{"compound": "ZnAlON", "space_group": "Pca2₁", "method": "DFT (r2SCAN)", "volume per atom [A^3/atom]": 11}
{"compound": "Ag(AsF₆)₂", "space_group": "P1̄", "method": "r2SCAN+rVV10", "volume per atom [A^3/atom]": 13}
{"compound": "ZrAsO₄", "space_group": "Cm", "method": "DFT (r2SCAN)", "volume per atom [A^3/atom]": 15}
{"compound": "Ba₃CaSi₂O₈", "space_group": "P3̄m1", "method": "DFT (r2SCAN)", "volume per atom [A^3/atom]": 15}